DFT results

Q: What does harmonic transition-state theory on r²SCAN+rVV10//rev-vdW-DF2 give for the reaction Ru(C6H6)(chd)* → Ru(cyclo[CH2CHCHCHCHCH])(C6H6)* + H* on Ru(0001) precovered with 3.8 NH per nm² (1.59 nm² cell, chd: 1,3-cyclohexadiene) (remark: the same calculation in rev-vdW-DF2 missed its lab check on clean surfaces' barriers; may be too fast, as any rise to the separated fragments isn't counted)?
A: The log10 of the rate constant of the forward reaction in s⁻¹ at 200 °C is -0.1, the log10 of the rate constant of the forward reaction in s⁻¹ at 300 °C is 2.1 and the log10 of the rate constant of the forward reaction in s⁻¹ at 400 °C is 3.7.

Task: estimate the harmonic transition-state theory on r²SCAN+rVV10//rev-vdW-DF2 result for SiHN(CH3)2(ads) → N(CH3)2(ads) + SiH(ads) on ZrSi2(021) (Si termination, axis order c < a < b) (remark: the same calculation in rev-vdW-DF2 missed its lab check on barriers).
Answer: log10 of the rate constant of the forward reaction in s⁻¹ at 200 °C 7.8, log10 of the rate constant of the forward reaction in s⁻¹ at 300 °C 8.5, log10 of the rate constant of the forward reaction in s⁻¹ at 400 °C 9.1 and 300 °C reverse rate constant per site at unit coverages, log10(k/s⁻¹) 1.8

Task: estimate the harmonic transition-state theory on RPBE//rev-vdW-DF2 result for the dissociation of adsorbed SiH3F into adsorbed SiH2F and H on Mo(110) (remark: it probably has a faster way to split).
Answer: log10 of the rate constant of the forward reaction in s⁻¹ at 200 °C 12.8, log10 of the rate constant of the forward reaction in s⁻¹ at 300 °C 12.8, log10 of the rate constant of the forward reaction in s⁻¹ at 400 °C 12.8, 300 °C reverse rate constant per site at unit coverages, log10(k/s⁻¹) 8.6 and log10 γ at 300 °C, γ = reaction probability per gas-surface collision 0.0

Q: What does harmonic transition-state theory on RPBE//rev-vdW-DF2 give for adsorbed SiH4 + adsorbed Br → adsorbed SiH3 + adsorbed HBr on Si-terminated Mo3Si(110)?
A: The log10 of the site-normalized forward rate constant in s⁻¹ at unit coverages, 200 °C is 0.0, the log10 of the site-normalized forward rate constant in s⁻¹ at unit coverages, 300 °C is 2.3, the log10 of the site-normalized forward rate constant in s⁻¹ at unit coverages, 400 °C is 3.9 and the 300 °C reverse rate constant per site at unit coverages, log10(k/s⁻¹) is 10.6.

Q: What does harmonic transition-state theory on RPBE//rev-vdW-DF2 give for the dissociation of adsorbed H2O into adsorbed OH and H on Ir(111)?
A: The log10 of the rate constant of the forward reaction in s⁻¹ at 200 °C is 4.4, the log10 of the rate constant of the forward reaction in s⁻¹ at 300 °C is 5.7, the log10 of the rate constant of the forward reaction in s⁻¹ at 400 °C is 6.6, the 300 °C reverse rate constant per site at unit coverages, log10(k/s⁻¹) is 9.3 and the log10 γ at 300 °C, γ = reaction probability per gas-surface collision is -9.1.

Task: estimate the harmonic transition-state theory on r²SCAN+rVV10//rev-vdW-DF2 result for the reaction CH3CH* → CH3* + CH* on Rh(211) (remark: the same calculation in rev-vdW-DF2 missed its lab check on barriers; the slab's lower magnetic state isn't used).
Answer: log10 of the rate constant of the forward reaction in s⁻¹ at 200 °C 4.3, log10 of the rate constant of the forward reaction in s⁻¹ at 300 °C 5.7, log10 of the rate constant of the forward reaction in s⁻¹ at 400 °C 6.7 and 300 °C reverse rate constant per site at unit coverages, log10(k/s⁻¹) 0.0

Task: estimate the harmonic transition-state theory on r²SCAN+rVV10//rev-vdW-DF2 result for the fragmentation of surface-bound CH2NH into surface-bound CH2 and NH on the silicon-terminated (10-11) face of MoSi2 in its hexagonal form (remark: the same calculation in rev-vdW-DF2 missed its lab check on barriers).
Answer: log10 of the rate constant of the forward reaction in s⁻¹ at 200 °C -1.7, log10 of the rate constant of the forward reaction in s⁻¹ at 300 °C 1.0, log10 of the rate constant of the forward reaction in s⁻¹ at 400 °C 3.0, 300 °C reverse rate constant per site at unit coverages, log10(k/s⁻¹) -5.1 and log10 γ at 300 °C, γ = reaction probability per gas-surface collision 0.0

Task: estimate the harmonic transition-state theory on rev-vdW-DF2 result for the reaction Co(iPr-amd)2* → Co(iPr-amd)* + iPr-amd* on Si-terminated CoSi2(111) (iPr-amd: N,N'-diisopropylacetamidinate) (remark: this method missed its lab check on barriers; the barrier may be far too high, as the path may not begin at the reactant's lowest pose; DFT didn't follow the whole path).
Answer: log10 of the rate constant of the forward reaction in s⁻¹ at 200 °C 1.9, log10 of the rate constant of the forward reaction in s⁻¹ at 300 °C 4.0, log10 of the rate constant of the forward reaction in s⁻¹ at 400 °C 5.4, 300 °C reverse rate constant per site at unit coverages, log10(k/s⁻¹) -19.7 and log10 γ at 300 °C, γ = reaction probability per gas-surface collision 0.0

Q: What does harmonic transition-state theory on rev-vdW-DF2 give for the reaction SiH3SiH* → SiH3* + SiH* on Si/Ti-terminated C54-TiSi2(131) (axes a < b < c) (remark: this method missed its lab check on barriers; an adsorbate has partly split)?
A: The log10 of the rate constant of the forward reaction in s⁻¹ at 200 °C is 11.8, the log10 of the rate constant of the forward reaction in s⁻¹ at 300 °C is 12.0 and the log10 of the rate constant of the forward reaction in s⁻¹ at 400 °C is 12.1.